{"compound": "oxidation of the Si–Ge bond in the SiGe cluster model SiH₂(GeH₃)-GeH₃ by HO₂⁻ in water", "system": "multistep oxidation in 1 M etchant with 3 extra explicit solvent waters", "method": "ωB97M-V/C-PCM//B3LYP-D4", "remark": "this method missed its lab check", "G(reactant complex) − G(separated reactants) at 25 °C [kJ/mol]": 30.2, "Gibbs energy of activation Δ‡G for TS1 measured from the isolated reactants (formation of the Si-O bond, 25 °C) [kJ/mol]": 22.6, "Gibbs free energy change for forming the intermediate adduct from the separated reactants at 25 °C [kJ/mol]": 3.2, "Gibbs energy at 25 °C of the 2nd TS (forming bond Ge–O, breaking bonds Si–Ge and O–O) minus that of the separated reactants [kJ/mol]": 48.6, "ΔG of the product complex vs. separated reactants (25 °C) [kJ/mol]": -417.5}